formula & symmetry & system & theory & remark & result \\
\hline
monoclinic Bi$_{4}$Ga$_{2}$O$_{9}$ & P2$_{1}$/c & - & DFT (r2SCAN) & - & volume 16 Å3/atom \\
triclinic MgMoO$_{4}$ & P$\bar{1}$ & - & DFT (r2SCAN) & - & density 3.90 g/cm3; E$_{hull}$ (compound itself excluded from the hull) 10 meV atom⁻¹; E$_{coh}$ per atom 5.60 eV per atom \\
monoclinic Cu$_{2}$Ta$_{4}$O$_{11}$ & C2/c & (0 0 1) facet & r2SCAN+U & may be polar & E$_{surf}$ 1.3 J m-2 \\
rhombohedral Hf$_{3}$P$_{2}$N$_{2}$ & R$\bar{3}$m & - & DFT (r2SCAN) & - & density 9.52 g/cm3; E$_{hull}$ (compound itself excluded from the hull) -51 meV atom⁻¹; E$_{coh}$ per atom 6.68 eV per atom; electronic density of states at the Fermi level N(E$_{F}$) 0.12 per eV per atom \\
orthorhombic YRhO$_{3}$ & Pnma & (1 1 2) facet, on: cation & DFT (r2SCAN) & - & E$_{ad}$ of NH$_{3}$ on a metal(loid) cation -1.93 eV \\
orthorhombic CsY$_{3}$Ge$_{5}$ & Cmcm & - & DFT (PBEsol) & - & volume 26 Å3/atom \\
RbIn2Te4 & C2/m & - & r2SCAN+rVV10 & - & density 5.28 g/cm3; E$_{hull}$ (compound itself excluded from the hull) 47 meV atom⁻¹; E$_{coh}$ per atom 2.92 eV per atom \\
orthorhombic NbAg$_{2}$ & Cmme & - & DFT (r2SCAN) & - & density 9.75 g/cm3; E$_{hull}$ (compound itself excluded from the hull) 61 meV atom⁻¹; E$_{coh}$ per atom 3.99 eV per atom; electronic density of states at the Fermi level N(E$_{F}$) 0.43 per eV per atom \\
VWO5 & P-1 & - & r2SCAN+U & - & density 5.79 g/cm3; E$_{hull}$ (compound itself excluded from the hull) 9 meV atom⁻¹ \\
hexagonal BiHf$_{3}$N$_{2}$ & P6$_{3}$/mmc & - & DFT (r2SCAN) & - & bulk modulus B 156 GPa \\
monoclinic NaCuO$_{2}$ & C2/m & - & r2SCAN+U+rVV10 & - & density 4.45 g/cm3; E$_{hull}$ (compound itself excluded from the hull) -63 meV atom⁻¹ \\
rhombohedral Gd$_{2}$Te$_{2}$Se & R$\bar{3}$m & - & hybrid DFT (HSE06) & - & calculated lowest direct bandgap 1.58 eV; calculated band-gap energy (incl. SOC) 1.37 eV \\
orthorhombic MnGeO$_{4}$ & Pnma & - & r2SCAN+rVV10 & - & calculated electronic band gap 1.9 eV \\
rhombohedral Ba$_{7}$Zn$_{2}$In$_{4}$Sn$_{6}$Br$_{2}$ & R3m & - & r2SCAN+rVV10 & - & volume 34 Å3/atom \\
scheelite-type ScVO$_{4}$ & - & ion: H, by: interstitial, directions: 1 & r2SCAN (on a learned potential's structures, which DFT didn't relax again where its forces were small, with any size correction from that potential's own relaxations) & - & interstitial H migration barrier along the lowest-energy path 0.49 eV \\
LiInF4 & Pbcn & - & hybrid DFT (HSE06) & - & calculated lowest direct bandgap 6.69 eV; calculated band-gap energy (incl. SOC) 6.69 eV \\